HSE06 gives MgScRhPt in P-42m a theoretical E_gap of 0.0 eV.

HSEsol gives Na₂LiRhH₆ (110) in Fm3̄m, No. 225 (film thickness 7.6 Å) a theoretical E_gap of 3.8 eV.